Computed values

| Compound | Symmetry | Theory | a-axis lattice constant [Å] | Unit cell dimension b [Å] | Unit-cell edge length c [Å] | Theoretical density [g/cm3] | Mean nearest-neighbour distance [Å] | Conventional unit-cell parameter β [degrees] |
|---|---|---|---|---|---|---|---|---|
| monoclinic HfZr2SnSe8 | C2/m, monoclinic | PBE+D3(BJ) | 13.81 | 3.748 | 13.10 | 6.220 | 2.673 | 119.0 |